Computed values

| Formula | Case | Functional | Remark | Energy of adsorption before the reaction step (negative if bound) [eV] | Reaction energy ΔE_r from the isolated reactants to the product [eV] |
|---|---|---|---|---|---|
| Si0.5Ge0.5(100)-(2×1), with one F on each dimer atom | etch step (*Ge)2(*SiF)GeF + F2(g) → (*Ge)(*SiF)GeF2 + *GeF (F2 breaking the Ge-Ge back bond), 1.22 nm² cell | r2SCAN+rVV10 | not checked against measurements; one random arrangement of the alloy | -0.24 | -5.85 |
| dimer-reconstructed Si(100)-(2×1) surface with each dimer atom capped by one Cl | etch step (*Si)2(*SiCl)SiCl + HCl(g) → (*Si)(*SiCl)SiCl2 + *SiH (HCl breaking the Si-Si back bond), 1.18 nm² cell | ωB97M-V//r2SCAN+rVV10 | not checked against measurements | -0.16 | 0.03 |